Computed values

## clean GaN(11-20) surface, reaction InCH3(g) → InCH3* (adsorption of a growth species), 1.14 nm² surface cell
HSE06-D3(BJ)//r2SCAN+rVV10 results
remark: not checked against measurements; includes a rearrangement of the surface
adsorption energy E_ads (negative if bound): -2.46 eV

## AlMe3 adsorbed on bare NiSi(010), in the setting Pnma, whose b is the shortest axis, molecularly adsorbed at 0.89 per nm²
r2SCAN+rVV10 results
remark: not checked against measurements; the thin slab distorts; the surface is metastable, as it has a lower form; at best metastable, as a reacted form is lower in r2SCAN+rVV10
adsorption energy referenced to ½ (AlMe3)2: -0.73 eV

## atomic Cl on the Al-terminated RuAl(100) surface, 1.4 Cl atoms/nm², most stable site
RPBE on rescaled rev-vdW-DF2 geometries results
remark: the same calculation in rev-vdW-DF2 missed its lab check on pure metals
adsorption energy (Cl taken from gaseous HCl minus ½ H2, negative if exothermic): -1.69 eV

## one Kr atom on unsupported monolayer graphene containing a six-atom ring vacancy with substitutional O at its 6 edge sites
RPBE-D3(0) on r2SCAN+rVV10 geometries results
remark: r2SCAN+rVV10 missed its lab check on the few such cases measured
E(physisorbed system) − E(clean surface) − E(free adsorbate): -0.118 eV